Calculated properties

| crystal | symmetry | case | theory | remark | result |
|---|---|---|---|---|---|
| CdTe | #216 | under uniaxial tension along [211], all other stress components relaxed | RPBE | - | true tensile stress at 15% strain 4.19 GPa; true tensile stress at 15.7% strain 4.21 GPa; true tensile stress at 16.2% strain 4.18 GPa; true tensile stress at 16.9% strain 4.10 GPa; true tensile stress at 17.5% strain 3.94 GPa |
| amorphous phase of In-Ga-Zn-O with 2:3:1 cation stoichiometry | - | Zn atom (bonded to 5 O; 3.63 Å from the defect) at interstitial H (charge +1; as a hydroxyl; nearest metals Ga at 2.6 Å, Zn at 2.6 Å, In at 2.7 Å, In at 2.7 Å and In at 2.7 Å) | r2SCAN | such values missed their lab check; a learned potential made the glass; the structure isn't a minimum in HSE06; includes a lasting rearrangement of the glass | ⁶⁷Zn quadrupolar coupling constant C_Q -37.5 MHz; EFG asymmetry parameter η 0.37 |
| ZrN | Fm-3m | randomly placed Ti atoms on Zr sites, 2.9 per 100 lattice sites, or 6% of the Zr sites | r2SCAN on PBEsol geometries | - | Fermi-level DOS per atom 0.33 states/(eV atom) |
| clean TiN(100) | - | C atom (in CH3; bonded to 3 H, and to Ti of the surface) of the adsorbed product of the step AlMe2Cl → AlMeCl* + Me*, 0.86 nm⁻² coverage | RPBE ΔSCF on r2SCAN+rVV10 geometries | not checked against measurements; the program warned about the relaxation's electronic state; the product may have lower forms | ΔBE(C 1s) vs. C bonded to 3 H and Al in AlMe2Cl(g) (adsorbate-free surface work function added) -4.33 eV |
| a-InZnO (In:Zn = 2:1) | - | O atom (neighbours Zn at 1.93 Å (which has 4 O), Zn at 2.07 Å (3 O), In at 2.16 Å (6 O), In at 2.41 Å (6 O); 3.54 Å from the defect) at an O vacancy (charge 0; the missing O was bonded to 1 In and 2 Zn; nearest metals Zn at 1.7 Å, In at 1.8 Å, Zn at 2.4 Å, In at 3.5 Å and In at 3.5 Å) | r2SCAN with a full core hole | such values missed their lab check; a learned potential made the glass; includes a lasting rearrangement of the glass | O K-edge XAS onset shift vs. the same atom in the defect-free structure 0.53 eV; O K-edge XANES centroid shift (same atom, with defect minus without) 0.02 eV |
| gaseous WO2I2 | - | name: diiododioxotungsten | binary-encounter-Bethe (BEB) theory on G0W0 levels//ωB97X-D3(BJ) | not checked against measurements | total electron ionization cross section at 12 eV 0.799 Å²; total electron ionization cross section at 15 eV 3.40 Å²; total electron ionization cross section at 20 eV 7.68 Å²; total electron ionization cross section at 30 eV 13.0 Å²; total electron ionization cross section at 50 eV 16.7 Å²; total electron ionization cross section at 70 eV 17.2 Å² |
| N_O-H complex near the a-SiO2/a-InGaZnO4 interface | - | in the amorphous InGaZnO4, 3.0 Å away from interface 1 | TASK | one site in one model; a metastable level in HSE06; the glass itself may hold the carrier; the passivant doesn't stay bonded at the defect; includes a wider rearrangement of the stack; an unsure charge correction; its depth differs with its charge; the same calculation in HSE06 missed its lab check | (+5/+4) charge transition level above the a-InGaZnO4 VBM 2.22 eV; (+4/+3) charge transition level above the a-InGaZnO4 VBM 1.89 eV; (+3/+2) charge transition level above the a-InGaZnO4 VBM 0.60 eV |
| fluorinated wurtzite ZnO(10-10) with 11.9 F per nm² | - | O atom (bonded to C, and to Zn of the surface) of intact adsorbed HCOOH, 0.75 nm⁻² coverage | HSE06 ΔSCF on r2SCAN+rVV10 geometries | its lab check passed, but had no case like this; the surface is metastable, as it has a lower form; at best metastable, as a reacted form is lower | O 1s BE (vs. E_vac of the adsorbate-free surface, one-point calibration to experiment) 539.26 eV; O 1s CLS relative to the substrate component 2.02 eV |
| the aqueous cleavage of the Si-O bond of Si(OSiH3)(OH)2-OSiH3 (a cluster model of SiO2) by HF2⁻ | - | no further explicit waters, etchant at 1 mol/L, associative path | DLPNO-CCSD(T)/CBS//B3LYP-D4 plus ωB97M-V/SMD solvation | this method missed its lab check; the change with temperature is unreliable; with so few waters the barrier may be far off | log10 of the Eyring rate constant per bond (s⁻¹) at 80 °C and 1 M etchant 6.4 |
| SiH4/Rh(211) with 1.7 acac nm⁻² preadsorbed | - | 1.78 nm² cell, acac: acetylacetonate | rev-vdW-DF2 | an adsorbed state may be short-lived; only a state on top of the layer, and a chemisorbed one may have been missed; it may split as it lands | maximum Si–H bond distance in the adsorbate 1.50 angstrom |
| monoclinic HfO2 | #14 | sulfur-on-oxygen substitution adjacent to the copper interstitial, lowest formation energy configuration for each q | r2SCAN | not checked against measurements | relaxation volume of the defect with charge -1, electron chemical potential at the VBM 22.1 Å^3; relaxation volume in charge state -1 with the Fermi level at the conduction band minimum 21.3 Å^3; biaxial strain coefficient of the formation energy ((001) plane, tensile strain positive) in charge state -1, Fermi energy at the valence-band maximum -246 meV/%; linear coefficient of E_f(ε) for uniaxial stress in the [100] direction, ε > 0 in tension, charge state -1, εF at the VBM -193 meV/% |
| HfC | #225 | B bound to the C vacancy, B adjacent to 6 Hf | r2SCAN+rVV10 on rescaled r2SCAN geometries | not checked against measurements | binding energy of interstitial boron to the vacancy excluding ZPE (positive for attraction) 3.03 eV; energy released when the vacancy captures an interstitial B atom (positive if exothermic, with r²SCAN zero-point correction) 3.04 eV |
| SiO2 on 4H-SiC(0001) and (000-1) | - | Si atom (bonded to 1 N at 1.78 Å and 3 C at 1.91 to 1.94 Å; bonded to the added N; 1.3 Å into the 4H-SiC from the interface at the C face (000-1) of 4H-SiC) at a C dangling bond (backed by three Si) with N in place of the C (charge 0; 0.9 Å into the 4H-SiC from the interface at the C face (000-1) of 4H-SiC) in a stack | r2SCAN ΔSCF on HSE06 geometries | atoms' shifts narrowly missed their lab check; one small model of the interface; the frozen core made Si's shifts 12% too large in test molecules | Si 2p CLS vs. the mean BE inside defect-free 4H-SiC 0.77 eV |
| A-La2O3 | - | aluminum-on-lanthanum substitution adjacent to a nitrogen-on-oxygen substitution, charge -1, on the O site with 4 La at 2.37 to 2.45 Å, atom: Al with 3 O at 1.82 to 1.85 Å, 1 N at 1.86 Å and 1 La at 3.20 Å, part of the defect | r2SCAN | - | ground-state partial charge on aluminum from Bader analysis 2.42 e |
| cubic Sc2O3 | - | ruthenium-on-scandium substitution, Wyckoff 8a site with 6 O neighbours, mean distance 2.12 Å, under the most favourable growth conditions, Δμ_Ru = 0 eV and Δμ_Sc = -6.96 eV relative to the elemental phases | r2SCAN with HSE06 band edges | the defect may not keep this charge in a larger cell; an unsure finite-size correction; not checked against measurements | formation energy E_f of the defect with charge +5 for a Fermi level at the top of the valence band -4.05 eV; formation energy E_f of the defect with charge -5 for a Fermi level at the top of the valence band 26.43 eV |
| aqueous complex formation ([Co(C2H4NO2)(H2O)4]^2+ + C2H4NO2^- = [Co(C2H4NO2)2(H2O)2]^+ + 2 H2O) | - | ligand, in any protonation state: glycinate | ωB97M-V/C-PCM//B3LYP-D4 with no outer waters | the same calculation in ωB97M-V/SMD missed its lab check | log10 of the association constant at 25 °C 31.8 |